formula & space group & functional & lowest optical phonon at the zone centre (negative if imaginary) [cm⁻¹] \\
\hline
Cu2Ni8Fe & C2/m, no. 12 & EAM (force field) & 130.6 \\
AlIn5As4Sb2 & Pmm2, no. 25 & PET-OMat-S (machine-learned potential) & 36.16 \\
WPd4 & I4/m & DFT-PBEsol & 128.7 \\
Ca5Bi2O2 & P4/mmm & SevenNet-0 (machine-learned potential) & 51.98 \\
Ru2Co3Mo3 & Pmm2, no. 25 & SevenNet-l3i5 (machine-learned potential) & -41.59 \\
ordered NaZn1.5Cd2.5PAs2 & Fmm2, no. 42 & SevenNet-0 (machine-learned potential) & -69.12 \\
ZnPdRuCa2 & Imm2, no. 44 & PET-OMat-S (machine-learned potential) & 89.82 \\
SrGeS2 & P4/mmm, no. 123 & GAM & -203.3 \\
RuCrV6 & Cmmm, no. 65 & SevenNet-l3i5 (machine-learned potential) & 88.32 \\
GaBNSb & Cmm2, no. 35 & rVV10 & -89.11 \\
Mg6S4SeTe & Cm, no. 8 & PET-OMat-S (machine-learned potential) & 43.82 \\
CaSnTe2 & P4/mmm & PET-MAD-S 1.6 (machine-learned potential) & -34.76 \\